DFT results

1. α-Al2O3 (R-3c), P on O's site, charge 0, spin 1/2, about C2 symmetry, nucleus: O with 4 Al at 1.86 to 2.03 Å, 2.73 Å from the atom with the most spin, mean of 2 alike: HSE06 p-orbital spin population in the atom's PAW sphere 0.017 electrons
2. interstitial F in non-crystalline In-Zn oxide of metal ratio In:Zn = 1:3, site occupied as fluoride at defect charge -1, F sitting 2.04 and 2.36 Å from two Zn cations and 2.31 Å from one In, electron chemical potential at the CBM, ½F2 reference state: r²SCAN (remark: a learned potential made the glass; not checked against measurements; one site in one model) formation energy at charge -1 -2.93 eV
3. IGZO (InGaZnO4) (P2/m), interstitial O (O_i), ordered cation arrangement, net magnetization 1 μB (q = -1), 0 μB (q = -2): r²SCAN (remark: one charge is never the lowest (negative U)) ΔQ (-1/-2) 4.05 amu^½ Å, largest shift in atomic position between the relaxed -1 and -2 charge states 0.42 Å
4. bare (001) face of GaAs with the β-type centered (4×4) reconstruction, reaction H2(g) → H* + H* (dissociative adsorption) at the two atoms of one dimer (bare As and bare As), central dimer of the block, 1.28 nm² surface cell: rev-vdW-DF2//r²SCAN+rVV10 (remark: not checked against measurements; other bonds change too) product energy referenced to the separated reactants 1.22 eV
5. gaseous Au(CNMe), name: (methyl isocyanide)gold: ωB97M-V//ωB97X-D3(BJ) (remark: not checked against measurements; unsure, as CCSD(T) disagrees) VDE (anion optimizes to a loose complex of fragments) 2.37 eV
6. extra Ca atom in OSG (SiCOH) in which one quarter of the bridges are CH2, net charge +2, mean of per-cell minimum-energy sites: r²SCAN (remark: this method missed its lab check; the glass is a bond-switching model) d_NN of Ca 2.39 Å
7. OH-terminated α-cristobalite SiO2(101) with 4.9 single Si-OH groups per nm², band of the antisymmetric deformation of CH3 bonded to O (6 modes per cell) at the reacting site after the step O-H* + Hf(OMe)4 → O-Hf(OMe)3* + MeOH, 1.6 nm² per periodic cell: PBEsol (remark: not checked against measurements; the product may have lower forms) out-of-plane IR intensity per cell 5.7 km/mol
8. gaseous GeMe2(SiH3), name: dimethyl(silyl)germanium: ωB97M-V without VV10//ωB97X-D3(BJ) molecular dipole moment 0.97 D